Computed values

rev-vdW-DF2//r2SCAN+rVV10 predicts that the reaction O-H* + Mo(cht)(CO)3 → O-Mo(CO)3(cht·H)* (Mo(cht)(CO)3 = tricarbonyl(cycloheptatriene)molybdenum) at a full inhibitor layer of acetic acid (bound by AcOH + OH* → C2H3O2* + H2O; 3.4 per nm²), less one molecule per cell, on non-crystalline SiO2 with 4.1 surface OH groups per square nanometer (1.45 nm² surface unit cell) (remark: not checked against measurements; one patch of a glass that a learned potential made; the slab has a lower form) has an apparent activation energy relative to the separated reactants of 0.48 eV, an energy barrier with respect to the adsorbed state of 1.18 eV, a change in transition-state energy due to the inhibitor (inhibited − uninhibited, most favorable site on each) of 0.44 eV and a ΔE_rxn (separated reactants → adsorbed products) of -0.29 eV.